Simulation summary

Q: What does r2SCAN meta-GGA give for olivine-type Mg2SnS4?
A: The elastic shear modulus is 29 GPa and the modulus of elasticity in tension is 73 GPa.